Calculated properties

[r2SCAN] amorphous InGaZnO4, In atom (with a share of the trapped electrons; neighbours O at 2.16, 2.35, 2.35 and 2.64 Å; nearest metal Ga at 3.28 Å; 3.98 Å from the defect) at interstitial H (charge -1; as a hydroxyl; nearest metals In at 2.4 Å, Zn at 2.5 Å, Ga at 2.6 Å, Zn at 2.9 Å and In at 3.0 Å) (remark: a learned potential made the glass; the structure isn't a minimum in HSE06; it may ionize in a larger cell; metals trap two of the electrons, and in HSE06 such forms are almost never as stable as charge +1): number of s electrons gained within the atom's sphere on introducing the defect = 0.29